Relaxed structures from a DFT study of interstitial Cr in HfZrO4 (P21)

They can include metastable forms and reference structures, such as a clean host or a free molecule. Learned potentials proposed many of the starting structures, and made any amorphous part.

A periodic cell (CrHf16O64Zr16, charge +2, net moment 4 μB), relaxed in HSE06 with forces of up to 0.17 eV/Å left:
97
Lattice="-0.0046 0 10.5321 10.0993 0 5.2652 -0.0023 10.1551 5.266" pbc="T T T"
O 2.229 0.851 1.836
Zr 1.182 2.573 2.477
Zr 3.869 0.046 2.768
O 2.843 3.268 3.413
O 0.195 1.3 3.829
O 5.218 1.288 3.835
O 0.19 6.365 3.873
O 0.171 3.832 4.063
O 2.861 0.717 4.533
O 7.912 0.752 4.534
O 2.817 5.874 4.677
Hf 3.844 2.487 5.162
Hf 1.172 0 5.427
Hf 6.256 0.005 5.423
Hf 1.109 5.092 5.481
O 2.182 3.314 5.992
O 7.258 3.284 6.008
O 2.186 8.396 5.994
O 4.881 1.241 6.459
O 9.922 1.304 6.474
O 4.85 6.35 6.473
O 4.887 3.793 6.755
O 2.192 0.753 7.15
O 7.247 0.744 7.167
O 2.135 5.814 7.228
O 7.211 5.807 7.226
Zr 1.169 2.547 7.717
Zr 6.254 2.533 7.747
Zr 1.175 7.641 7.731
Zr 6.22 7.623 7.746
Zr 8.924 0.028 8.049
Zr 3.851 5.065 8.008
Zr 8.921 5.106 8.083
O 2.858 3.236 8.586
O 2.861 8.401 8.589
O 7.924 8.353 8.605
O 7.893 3.321 8.651
O 5.213 1.228 9.059
O 0.177 1.283 9.111
O 0.124 6.383 9.123
O 5.154 6.352 9.082
O 0.136 3.824 9.32
O 0.174 8.911 9.305
O 5.257 8.924 9.289
O 5.194 3.778 9.402
O 2.833 0.648 9.751
O 7.91 0.761 9.799
O 2.7 5.922 9.796
O 7.93 5.862 9.818
Hf 3.842 2.325 10.253
Hf 3.881 7.731 10.301
Hf 8.936 2.539 10.36
Hf 8.935 7.659 10.35
Hf 1.133 0.002 10.7
Hf 6.35 5.032 10.677
Hf 0.941 5.137 10.671
Cr 3.602 4.884 11.125
O 2.285 3.418 11.174
O 7.246 8.367 11.242
O 7.259 3.281 11.261
O 2.203 8.382 11.255
O 4.822 6.328 11.629
O 4.894 1.283 11.705
O 9.917 1.279 11.724
O 9.876 6.379 11.76
O 4.878 8.858 11.906
O 9.916 8.917 11.928
O 9.892 3.825 11.953
O 4.904 3.866 12.118
O 7.234 0.739 12.441
O 7.193 5.817 12.45
O 2.151 5.765 12.485
Zr 6.233 2.534 13.028
Zr 1.192 7.624 13.004
Zr 6.243 7.623 12.994
Zr 8.921 0.005 13.304
Zr 8.877 5.102 13.331
Zr 3.859 10.098 13.258
Zr 3.832 5.078 13.675
O 7.877 3.301 13.902
O 2.897 8.287 13.868
O 7.901 8.364 13.871
O 5.25 6.369 14.431
O 0.195 8.904 14.567
O 5.241 8.893 14.57
O 5.183 3.807 14.732
O 7.905 5.828 15.107
Hf 8.891 2.525 15.62
Hf 8.893 7.664 15.618
Hf 3.888 7.681 15.671
Hf 6.252 5.083 16.019
Hf 6.251 10.145 15.955
O 7.223 8.365 16.512
O 9.845 6.391 17.038
O 9.926 3.828 17.207
O 4.86 8.906 17.203
O 9.921 8.9 17.191

A periodic cell (CrHf16O64Zr16, charge +1, net moment 3 μB), relaxed in HSE06 with forces of up to 0.33 eV/Å left:
97
Lattice="-0.0046 0 10.5321 10.0993 0 5.2652 -0.0023 10.1551 5.266" pbc="T T T"
O 2.208 0.827 1.874
Zr 1.181 2.577 2.467
Zr 3.865 0.042 2.77
O 2.861 3.25 3.404
O 0.202 1.299 3.833
O 5.222 1.271 3.837
O 0.158 6.369 3.863
O 0.19 3.835 4.054
O 7.914 0.751 4.545
O 2.873 0.711 4.556
O 2.785 5.917 4.637
Hf 3.862 2.501 5.15
Hf 1.174 0.005 5.433
Hf 6.253 -0.001 5.428
Hf 1.133 5.099 5.464
O 2.19 3.313 5.984
O 7.26 3.284 5.994
O 2.191 8.408 6.004
O 4.889 1.253 6.463
O 9.926 1.306 6.471
O 4.832 6.352 6.493
O 4.871 3.804 6.714
O 7.248 0.728 7.171
O 2.192 0.76 7.162
O 2.14 5.812 7.227
O 7.191 5.791 7.225
Zr 6.259 2.544 7.726
Zr 1.178 2.557 7.719
Zr 1.173 7.64 7.736
Zr 6.212 7.618 7.751
Zr 8.926 0.028 8.055
Zr 3.848 5.068 8.05
Zr 8.907 5.101 8.079
O 2.881 3.243 8.584
O 7.94 3.274 8.62
O 2.86 8.399 8.596
O 7.918 8.351 8.606
O 5.235 1.233 9.073
O 0.182 1.285 9.111
O 5.161 6.35 9.107
O 0.109 6.387 9.114
O 0.155 3.827 9.312
O 5.297 3.755 9.31
O 0.173 8.909 9.313
O 5.252 8.912 9.299
O 2.847 0.707 9.781
O 7.922 0.741 9.817
O 7.906 5.846 9.817
O 2.685 5.959 9.795
Hf 3.903 2.413 10.264
Hf 3.869 7.725 10.317
Hf 8.941 2.543 10.359
Hf 8.925 7.649 10.352
Hf 1.154 0.013 10.699
Hf 6.294 5.035 10.678
Hf 0.951 5.155 10.675
O 2.271 3.398 11.193
Cr 3.539 4.897 11.197
O 7.234 8.358 11.242
O 7.273 3.284 11.254
O 2.194 8.389 11.263
O 4.891 1.27 11.712
O 9.921 1.285 11.731
O 4.814 6.338 11.663
O 9.883 6.376 11.751
O 9.905 3.827 11.948
O 4.867 8.873 11.921
O 9.915 8.915 11.938
O 4.911 3.819 12.04
O 7.234 0.726 12.448
O 2.104 5.786 12.467
O 7.184 5.807 12.453
Zr 6.235 2.533 13.027
Zr 1.191 7.616 13.008
Zr 6.221 7.615 12.999
Zr 8.924 0.007 13.313
Zr 8.874 5.093 13.321
Zr 3.859 10.126 13.291
Zr 3.854 5.048 13.61
O 7.908 3.275 13.881
O 2.876 8.336 13.879
O 7.891 8.359 13.868
O 5.259 6.366 14.448
O 0.183 8.907 14.586
O 5.231 8.892 14.578
O 5.244 3.775 14.683
O 7.903 5.812 15.103
Hf 8.902 2.536 15.615
Hf 8.883 7.66 15.614
Hf 3.873 7.66 15.662
Hf 6.226 5.09 16.006
Hf 6.245 10.141 15.96
O 7.213 8.349 16.513
O 9.811 6.395 17.032
O 9.918 3.833 17.198
O 4.86 8.898 17.212
O 9.919 8.903 17.201

A periodic cell (CrHf16O64Zr16, charge -2), relaxed in HSE06:
97
Lattice="-0.0046 0 10.5321 10.0993 0 5.2652 -0.0023 10.1551 5.266" pbc="T T T"
O 2.198 0.8 1.885
Zr 1.048 2.538 2.503
Zr 3.922 0.026 2.863
O 2.604 3.609 3.446
O 0.168 6.328 3.813
O 0.173 1.238 3.908
O 5.475 1.167 4.016
O 0.052 3.821 4.104
O 2.869 0.607 4.624
O 8 0.669 4.6
O 2.841 5.945 4.57
Hf 3.861 2.435 4.839
Hf 1.221 5.02 5.384
O 2.177 3.218 5.931
O 7.237 3.27 5.965
O 2.203 8.408 5.98
O 4.839 1.287 6.481
O 9.864 1.264 6.498
O 4.855 6.39 6.466
O 4.9 3.868 6.673
O 2.134 0.696 7.201
O 7.223 0.705 7.204
O 2.167 5.781 7.158
O 7.213 5.812 7.192
Zr 1.18 2.544 7.693
Zr 6.197 2.563 7.681
Zr 1.187 7.596 7.714
Zr 6.226 7.637 7.737
Zr 3.875 0.016 8.009
Zr 3.883 5.102 8.015
Zr 8.883 5.072 8.062
O 2.858 3.299 8.531
O 7.899 3.231 8.598
O 2.851 8.279 8.608
O 7.941 8.318 8.6
O 0.206 1.279 9.131
O 5.254 1.259 9.075
O 0.17 6.337 9.095
O 5.224 6.344 9.101
O 0.2 3.808 9.311
O 5.268 3.831 9.259
O 5.255 8.841 9.341
O 0.179 8.869 9.326
O 2.86 0.721 9.772
O 7.905 0.714 9.828
O 2.859 5.793 9.804
O 7.879 5.811 9.823
Hf 3.875 2.522 10.19
Hf 3.852 7.6 10.339
Hf 8.861 2.533 10.392
Hf 8.945 7.595 10.351
Hf 1.171 0.028 10.708
Hf 1.177 5.073 10.703
Hf 6.207 5.067 10.706
Hf 1.142 10.133 10.725
Hf 6.255 10.132 10.749
O 2.173 3.275 11.217
O 2.179 8.34 11.241
O 7.198 3.284 11.252
O 7.274 8.31 11.251
O 4.865 1.29 11.697
O 9.935 6.327 11.692
O 4.879 6.377 11.722
O 9.877 1.269 11.76
O 4.78 3.835 11.902
O 9.907 3.799 11.949
O 4.883 8.885 11.939
O 9.931 8.887 11.948
O 2.188 5.851 12.409
O 7.226 0.684 12.458
O 7.221 5.794 12.459
Cr 3.456 2.431 12.598
Zr 6.119 2.506 13.039
Zr 1.19 7.618 12.998
Zr 6.236 7.615 12.992
Zr 8.912 0.009 13.35
Zr 8.9 5.046 13.333
Zr 8.911 10.147 13.339
Zr 3.858 5.133 13.356
O 2.892 8.35 13.848
O 7.917 3.271 13.908
O 7.928 8.329 13.868
O 5.246 6.386 14.402
O 5.242 3.873 14.594
O 0.205 8.88 14.597
O 5.248 8.914 14.568
O 7.911 5.811 15.096
Hf 8.912 2.544 15.604
Hf 8.921 7.598 15.624
Hf 3.876 7.679 15.625
Hf 6.203 5.091 15.968
Hf 6.222 10.153 15.971
O 7.24 8.34 16.49
O 9.913 6.358 16.992
O 9.858 3.845 17.169
O 4.888 8.906 17.195
O 9.913 8.882 17.22

A periodic cell (CrHf16O64Zr16, charge -2), relaxed in DD-RSH-CAM with forces of up to 0.14 eV/Å left:
97
Lattice="-0.0046 0 10.5321 10.0993 0 5.2652 -0.0023 10.1551 5.266" pbc="T T T"
O 2.207 0.819 1.874
Zr 1.058 2.519 2.503
Zr 3.912 0.025 2.865
O 2.585 3.61 3.446
O 0.147 6.318 3.78
O 0.152 1.227 3.879
O 5.469 1.14 4.007
O 0.041 3.808 4.118
O 2.847 0.63 4.606
O 7.986 0.691 4.587
Hf 3.863 2.425 4.858
Hf 1.229 5.003 5.376
O 2.196 3.24 5.948
O 7.257 3.293 5.986
O 2.224 8.427 5.995
O 4.874 6.384 6.444
O 4.856 1.28 6.468
O 9.889 1.257 6.478
O 4.922 3.866 6.696
O 2.197 5.808 7.136
O 2.155 0.718 7.184
O 7.245 0.734 7.187
O 7.236 5.838 7.176
Zr 1.187 2.526 7.695
Zr 6.204 2.552 7.688
Zr 1.195 7.58 7.715
Zr 6.226 7.629 7.744
Zr 3.869 0.004 8.01
Zr 3.881 5.089 8.009
Zr 8.876 5.054 8.057
O 2.836 3.325 8.551
O 7.878 3.254 8.615
O 2.82 8.312 8.627
O 7.916 8.344 8.616
O 0.186 1.268 9.104
O 5.231 1.255 9.057
O 0.151 6.327 9.066
O 5.202 6.337 9.074
O 0.181 3.797 9.334
O 5.25 3.822 9.274
O 5.231 8.829 9.362
O 0.153 8.86 9.353
O 2.834 0.748 9.756
O 7.884 0.73 9.814
O 2.835 5.817 9.782
O 7.862 5.829 9.8
Hf 3.865 2.515 10.189
Hf 3.845 7.589 10.339
Hf 8.853 2.517 10.394
Hf 8.937 7.578 10.355
Hf 1.174 0.011 10.704
Hf 1.183 5.058 10.696
Hf 6.213 5.056 10.701
Hf 1.146 10.116 10.723
Hf 6.258 10.123 10.746
O 2.2 3.295 11.234
O 7.221 3.305 11.269
O 7.295 8.332 11.268
O 2.2 8.361 11.262
O 4.872 1.294 11.684
O 9.896 1.258 11.737
O 9.955 6.316 11.663
O 4.903 6.376 11.697
O 4.804 3.842 11.913
O 9.927 3.785 11.972
O 4.902 8.88 11.969
O 9.95 8.876 11.977
O 7.244 0.712 12.445
O 7.246 5.816 12.442
O 2.211 5.868 12.39
Cr 3.474 2.444 12.604
Zr 6.122 2.497 13.046
Zr 1.197 7.601 13.002
Zr 6.24 7.599 12.995
Zr 8.898 5.029 13.326
Zr 3.851 5.106 13.348
Zr 8.902 10.131 13.335
O 7.898 3.292 13.926
O 2.866 8.38 13.866
O 7.902 8.353 13.885
O 5.23 6.374 14.378
O 5.231 3.862 14.614
O 0.185 8.867 14.622
O 5.225 8.907 14.595
O 7.891 5.83 15.074
O 2.811 5.961 15.077
Hf 8.904 2.528 15.608
Hf 8.911 7.584 15.626
Hf 3.868 7.664 15.626
Hf 6.212 5.083 15.965
Hf 6.224 10.142 15.975
O 7.257 8.361 16.51
O 9.934 6.347 16.963
O 9.883 3.83 17.199
O 4.909 8.905 17.222
O 9.932 8.872 17.249
Zr 8.902 10.149 18.614

A periodic cell (CrHf16O64Zr16, charge -2), relaxed in DD-RSH-CAM with forces of up to 0.12 eV/Å left:
97
Lattice="-0.0046 0 10.5321 10.0993 0 5.2652 -0.0023 10.1551 5.266" pbc="T T T"
O 2.2 0.791 1.884
Zr 1.028 2.527 2.503
Zr 3.917 0.001 2.865
O 2.645 3.593 3.43
O 0.148 6.324 3.785
O 0.153 1.221 3.898
O 5.464 1.145 4.008
O 0.052 3.816 4.115
O 2.849 0.626 4.61
O 7.984 0.694 4.582
Hf 3.867 2.417 4.854
Hf 1.225 5.01 5.386
O 2.194 3.241 5.937
O 7.249 3.285 5.978
O 2.224 8.424 5.995
O 4.87 6.379 6.448
O 4.852 1.282 6.466
O 9.871 1.253 6.48
O 4.926 3.866 6.701
O 2.192 5.805 7.142
O 2.152 0.719 7.185
O 7.242 0.727 7.188
O 7.236 5.835 7.175
Zr 1.184 2.531 7.692
Zr 6.208 2.551 7.687
Zr 1.191 7.584 7.718
Zr 6.232 7.623 7.744
Zr 3.869 0.003 8.005
Zr 3.883 5.093 8.01
Zr 8.878 5.061 8.058
O 2.841 3.319 8.535
O 7.882 3.26 8.611
O 2.828 8.292 8.629
O 7.92 8.341 8.616
O 0.19 1.274 9.109
O 5.233 1.254 9.053
O 0.154 6.327 9.071
O 5.208 6.334 9.081
O 0.187 3.801 9.321
O 5.256 3.822 9.277
O 5.236 8.824 9.362
O 0.157 8.858 9.353
O 2.841 0.74 9.754
O 7.879 0.738 9.812
O 2.845 5.807 9.791
O 7.86 5.83 9.806
Hf 3.869 2.517 10.168
Hf 3.842 7.585 10.344
Hf 8.859 2.521 10.39
Hf 8.939 7.583 10.357
Hf 1.177 0.02 10.713
Hf 1.181 5.055 10.697
Hf 6.21 5.053 10.708
Hf 1.144 10.124 10.722
Hf 6.259 10.128 10.745
O 2.185 3.284 11.217
O 7.214 3.302 11.264
O 7.293 8.332 11.268
O 2.199 8.36 11.262
O 4.865 1.284 11.684
O 9.89 1.265 11.745
O 9.954 6.32 11.669
O 4.895 6.371 11.714
O 4.772 3.833 11.924
O 9.923 3.792 11.966
O 4.904 8.881 11.964
O 9.947 8.877 11.977
O 7.244 0.703 12.443
O 7.241 5.816 12.446
O 2.211 5.871 12.398
Cr 3.463 2.411 12.589
Zr 6.13 2.49 13.043
Zr 1.192 7.611 13.003
Zr 6.248 7.609 12.995
Zr 8.897 5.033 13.331
Zr 8.907 10.137 13.339
Zr 8.907 0 13.351
Zr 3.854 5.155 13.359
O 7.901 3.298 13.926
O 2.873 8.369 13.863
O 7.907 8.354 13.884
O 5.231 6.386 14.384
O 5.219 3.87 14.606
O 0.188 8.872 14.623
O 5.227 8.911 14.59
O 7.892 5.832 15.079
O 2.815 5.959 15.079
Hf 8.905 2.537 15.605
Hf 8.913 7.586 15.629
Hf 3.873 7.671 15.632
Hf 6.207 5.075 15.962
Hf 6.224 10.143 15.975
O 7.258 8.36 16.508
O 9.936 6.357 16.969
O 9.865 3.847 17.173
O 4.909 8.893 17.214
O 9.932 8.88 17.249
